hexagonal Zr<sub>2</sub>VFe<sub>3</sub> (space group P6<sub>3</sub>/mmc, No. 194) by MACE-MPA-0 (machine-learned potential) → volume 15.0 Å³ per atom
monoclinic MgSn<sub>4</sub>ZnO<sub>6</sub> (space group Cm, No. 8), free-standing 2D crystal, 1-layer-thick film by LDA (remark: doubtful) → electron affinity 2.99 eV